Calculated properties

Compound & Symmetry & Case & Theory & Remark & Formation enthalpy [eV per atom] & experiment \\
\hline
CoZnTe2 & R3m & - & SevenNet-0 (machine-learned potential) & - & -0.18 & - \\
La2PtCdGe2 & No. 187 & - & PET-OMAD-S (machine-learned potential) & - & -0.88 & - \\
BaBi2 & No. 191 & - & PET-MAD-S 1.6 (machine-learned potential) & - & -0.72 & - \\
PtZnAl & F-43m & - & DFT-PBE & - & -0.61 & - \\
Ti2SSe3 & No. 164 & P-3m1 order with 12% unlike pairs & PBE+D3(BJ) & - & -1.20 & - \\
InScSbI & No. 187 & - & DFT-PBE & doubtful: it includes the strain energy of another functional's geometry & -0.47 & - \\
MgO & P4/nmm & - & PBE+D3(BJ) & - & -2.29 & MgO (periclase): formation enthalpy = -143.81 kcal/mol, or -3.1181 eV/atom (single crystal, 298.15 K, macrocrystal) \\
Na2KScF6 & No. 225 & - & DFT-PBEsol & - & -3.09 & - \\